Computed values

ωB97M-V//PBE0-D3(BJ) predicts that the gas-phase reaction Cu(hfac)(PH3) → Cu(hfac) + PH3 (hfac: hexafluoroacetylacetonato) (remark: this method missed its lab check) has a reaction Gibbs free energy at 700 K and 1 bar of 42 kJ/mol.

ωB97M-V//PBE0-D3(BJ) predicts that the gas-phase reaction InMe2(OiPr) + H2O → InMe(OH)(OiPr) + CH4 (remark: not checked against measurements) has a reaction Gibbs free energy at 700 K and 1 bar of -37 kJ/mol.